Calculated properties

hexagonal La4NS3Cl3 in #186 by DFT (r2SCAN) -> root-mean-square displacement of chlorine along the c axis at 298 K 0.137 Å, u_rms,⊥c(Cl, 298 K) 0.132 Å
Ba5Ho8Mn4O21 in I4/m by r²SCAN+U -> root-mean-square displacement of barium along the c axis at 298 K 0.083 Å, u_rms,⊥c(Ba, 298 K) 0.087 Å, root-mean-square displacement of holmium along the c axis at 298 K 0.063 Å, u_rms,⊥c(Ho, 298 K) 0.063 Å, root-mean-square displacement of manganese along the c axis at 298 K 0.069 Å, u_rms,⊥c(Mn, 298 K) 0.072 Å
monoclinic Cu2CoSiO5 in #12 by r²SCAN+U -> square root of the a-axis mean-square displacement of Si at 298 K 0.069 Å, root-mean-square displacement of silicon atoms along b at 298 K 0.071 Å, root-mean-square displacement of silicon along the c axis at 298 K 0.063 Å, square root of the a-axis mean-square displacement of O at 298 K 0.085 Å, root-mean-square displacement of oxygen atoms along b at 298 K 0.085 Å, root-mean-square displacement of oxygen along the c axis at 298 K 0.077 Å
monazite-type BiAsO4 by DFT (r2SCAN) -> square root of the a-axis mean-square displacement of Bi at 298 K 0.090 Å, root-mean-square displacement of bismuth atoms along b at 298 K 0.093 Å, root-mean-square displacement of bismuth along the c axis at 298 K 0.099 Å, square root of the a-axis mean-square displacement of As at 298 K 0.068 Å, root-mean-square displacement of arsenic atoms along b at 298 K 0.077 Å, root-mean-square displacement of arsenic along the c axis at 298 K 0.073 Å